DFT results

bixbyite O3Y2, interstitial titanium diffusion, 4+ charge state
functional: RPA+ on r2SCAN's orbitals
remark: r2SCAN's barrier changed by -0.51 eV from the smaller supercell to the larger, so it may not be converged in the cell's size; this method missed its lab check
migration energy for three-dimensional diffusion: 1.86 eV

garnet Al5O12Y3, migration of the N(O)–v(O) pair, 1- charge state
functional: RPA+ on HSE06's orbitals
remark: At the highest saddle the closed shell isn't the lowest electronic state; The program warned of gap_may_close; this method missed its lab check
Em along [1 -1 -1]: 3.51 eV

SiC in P63mc, Ga migration by the interstitial mechanism, 4H, charge +1
functional: r²SCAN
migration energy for two-dimensional diffusion in the (0 0 1) plane: 1.76 eV
migration barrier ΔEm in all three dimensions (upper limit): 2.56 eV

rocksalt IRb, vacancy-mediated iodine self-diffusion, 1+ charge state
functional: HSE06
Em (shortest jump, 5.23 Å): 0.59 eV

fluorite-type CaF2, interstitial tin diffusion, neutral charge state
functional: r²SCAN
remark: r2SCAN's barrier changed by -0.34 eV from the smaller supercell to the larger, so it may not be converged in the cell's size
migration barrier in all three dimensions: 1.02 eV

zincblende SZn, interstitial bromine diffusion, 1+ charge state
functional: CCSD(T) embedded in RPA+
remark: this method missed its lab check
migration energy for three-dimensional diffusion: 0.85 eV

Ge, Mg migration by the interstitial mechanism, diamond-cubic, charge +2
functional: r²SCAN
migration energy for three-dimensional diffusion: 0.78 eV

YF3 in Pnma, P migration by the interstitial mechanism, orthorhombic, charge +5
functional: HSE06
remark: 1 of the search's elastic bands or relaxations gave no result, which could hide a lower path
Em along [0 1 0]: 2.88 eV

corundum Al2O3, interstitial calcium diffusion, 2+ charge state
functional: HSE06
migration barrier in all three dimensions: 3.10 eV

MgO3Se in Pnma, vacancy-mediated magnesium self-diffusion, ion charge: 2, path: the easiest
functional: r2SCAN on a learned potential's paths
barrier height for migration: 1.97 eV

CdTe, N migration by the interstitial mechanism, zinc-blende, charge 0, unpaired electrons: 1
functional: RPA+ on r2SCAN's orbitals
remark: The search reached its limit of time before it had tried every likely hop, so a lower path is likelier than usual; this method missed its lab check
migration energy for three-dimensional diffusion: 0.92 eV

bulk 2H-MoS2, interstitial zinc diffusion, neutral charge state
functional: RPA+ on HSE06's orbitals
remark: The program warned of gap_may_close; this method missed its lab check
barrier height for (0 0 1) in-plane migration: 0.93 eV

AlAs, interstitial oxygen diffusion, 2- charge state
functional: HSE06
migration energy for three-dimensional diffusion: 2.43 eV

zincblende BN, interstitial calcium diffusion, 2+ charge state
functional: RPA+ on r2SCAN's orbitals
remark: In r2SCAN a form with the displaced host atom further from the guest, or the host further rearranged, lies up to 0.3 eV below the lowest compact form; this method missed its lab check
migration energy for three-dimensional diffusion: 2.07 eV

SiO2, Cr migration by the interstitial mechanism, α-quartz, charge +2, unpaired electrons: 4
functional: r²SCAN
remark: this method missed its lab check
Em along [0 0 1]: 0.45 eV

GaAs, Mg migration by the vacancy mechanism, zinc-blende, on Ga's site, paired with a vacancy of Ga, charge -4
functional: RPA+ on HSE06's orbitals
remark: The guest and the vacancy have formal charges of one sign, so they may repel, and be kept together only by the definition; In r2SCAN a form with the empty site further from the guest, or the host further rearranged, lies up to 0.2 eV below the lowest compact form; The r2SCAN search in 216 sites also met a path whose top is at only about 1.8 eV; this method missed its lab check
migration energy for three-dimensional diffusion: 2.10 eV

bixbyite In2O3, interstitial fluorine diffusion, 1- charge state
functional: r²SCAN
remark: this method missed its lab check
migration energy for three-dimensional diffusion: 1.77 eV

β-Ga2O3, migration of the Sc(Ga)–v(Ga) pair, 3- charge state
functional: RPA+ on r2SCAN's orbitals
remark: r2SCAN's barrier changed by -0.47 eV from the smaller supercell to the larger, so it may not be converged in the cell's size; this method missed its lab check
Em along [0 1 0]: 1.95 eV

zircon-type HfO4Si, interstitial chlorine diffusion, 1- charge state
functional: r²SCAN
remark: In r2SCAN a form with the displaced host atom further from the guest, or the host further rearranged, lies up to 0.6 eV below the lowest compact form
Em along [0 0 1]: 0.08 eV
migration barrier ΔEm in all three dimensions (upper limit): 0.25 eV

GaSb, interstitial platinum diffusion, neutral charge state
functional: RPA+ on r2SCAN's orbitals
migration energy for three-dimensional diffusion: 0.52 eV

AlN, interstitial chlorine diffusion, 1+ charge state
functional: r²SCAN
migration barrier in all three dimensions: 1.49 eV

HfO2, Cu migration by the interstitial mechanism, polar orthorhombic, charge +1
functional: HSE06
remark: this method missed its lab check
Em along [0 0 1]: 1.16 eV

OZn, migration of the F(O)–v(O) pair, 1+ charge state
functional: RPA+ on HSE06's orbitals
remark: this method missed its lab check
barrier height for (0 0 1) in-plane migration: 2.66 eV

Si, Cu migration by the interstitial mechanism, diamond-cubic, charge 0, unpaired electrons: 1
functional: CCSD(T) embedded in RPA+
remark: At the lowest form or the saddle a carrier is only weakly bound, and spreads over much of the supercell; HSE06's gap at that k-point is only 0.32 eV in one structure, and the RPA is unsure at small gaps; The program warned of gap_may_close and lost_moment; The region's orbitals weren't clearly set apart from the rest in both structures, so the two regions may not be alike
migration energy for three-dimensional diffusion: 0.22 eV

GeO2 in P3121, F migration by the interstitial mechanism, α-quartz, charge -1
functional: HSE06
Em along [0 0 1]: 0.24 eV

TeZn, interstitial silver diffusion, 1+ charge state
functional: r²SCAN
migration barrier in all three dimensions: 0.25 eV

wurtzite BeO, interstitial hydrogen diffusion, 1+ charge state
functional: CCSD(T) embedded in RPA+
remark: this method missed its lab check
barrier height for (0 0 1) in-plane migration: 0.77 eV

MgO in Fm-3m, Cl migration by the vacancy mechanism, rock-salt, on O's site, paired with a vacancy of O, charge +1
functional: r²SCAN
remark: At the highest saddle the closed shell isn't the lowest electronic state
migration barrier in all three dimensions: 4.80 eV
highest transition-state energy among solute hops: 4.76 eV

monoclinic AlNbO4, vacancy-mediated aluminum self-diffusion, ion charge: 3, path: the easiest
functional: HSE06 on a learned potential's paths
barrier height for migration: 1.81 eV

diamond-cubic C, interstitial antimony diffusion, neutral charge state, unpaired electrons: 1
functional: RPA+ on r2SCAN's orbitals
remark: The program warned of lost_moment
migration energy for three-dimensional diffusion: 5.83 eV

rhombohedral AlLaO3, vacancy-mediated oxygen self-diffusion, 2+ charge state
functional: RPA+ on r2SCAN's orbitals
remark: not checked against measurements
Em (shortest jump, 2.68 Å): 0.75 eV

ordered zincblende As2GaIn, interstitial lanthanum diffusion, 3+ charge state
functional: r²SCAN
barrier height for (0 0 1) in-plane migration: 0.78 eV